## Ti(CH3CH(CH2)CH3)F3 adsorbed on Al-terminated γ-TiAl(110)
rev-vdW-DF2 results
remark: this method missed its lab check
formation energy (against Ti(s), CH4(g), HF(g) and H2(g)): -4.16 eV

## a-In-Zn-O (In:Zn = 1:5) containing an O_i defect, at a site where it rests at charge 0 as a peroxide ion, with O bonded to In at 2.16 Å, In at 2.21 Å, and O bonded to Zn at 1.97 Å, Zn at 2.00 Å, Fermi level at the conduction band minimum, against ½O2
DFT (r2SCAN) results
remark: a learned potential made the glass; not checked against measurements, and a related check on crystals missed; a single hole may be bound too weakly; one site in one model; a lower form of another sort isn't counted
formation energy (charge -1): 0.04 eV